Computed values

Task: estimate the r2SCAN+D3(BJ) result for rhombohedral TiMoS4 (R3m, rhombohedral).
Answer: minimum optical phonon frequency ω_min at the Γ point (imaginary modes negative) 33.51 1/cm

Q: What does DFT-r2SCAN give for Sn2SeS3 (R-3m) (-1.2% biaxial strain in the (0001) plane)?
A: The volume is 24.1 A^3/atom.

Q: What does MACE-MPA-0 (machine-learned potential) give for tetragonal La3RuZn2 (P4/mmm, tetragonal)?
A: The C11 is 64.58 GPa, the C12 is 37.51 GPa, the C13 is 40.45 GPa, the C33 is 58.94 GPa and the C44 is -26.80 GPa.

Q: What does DFT-r2SCAN give for rhombohedral Cu3Se2 (R32, rhombohedral) (with the lattice vectors of Pd3Se2)?
A: The ρ × λ parallel to the c axis is 12.54 10⁻¹⁶ Ω m².

Task: estimate the DFT-PBEsol result for orthorhombic AlVO4 (Cmcm, orthorhombic).
Answer: computed band gap E_g 3.11 eV

Task: estimate the DFT (LDA) result for WC-type ZrTe (remark: without LO-TO splitting).
Answer: maximum zone-center phonon frequency (no LO-TO splitting) 216 1/cm

Task: estimate the DFT (LDA) result for MoSi2-type Au2Al (+1.6% [110] uniaxial strain) (remark: without LO-TO splitting).
Answer: maximum zone-center phonon frequency (no LO-TO splitting) 212 1/cm

Task: estimate the DFT-PBEsol result for trigonal TiTa2V3N6 (P3m1, trigonal) (with the lattice vectors of TiTa2Nb3N6).
Answer: electronic DOS in a window of about ±0.4 eV centered on the Fermi energy 0.377 states/eV per atom, spin polarisation near the Fermi level -7.30 % and max. atomic spin moment m_s 0.355 μ_B